First-principles data

crystal  symmetry  functional  calculated least direct gap [eV]  calculated band gap with spin-orbit coupling [eV]
Ag5AsSe4Cl2  Amm2, no. 38  HSE06  1.47  1.41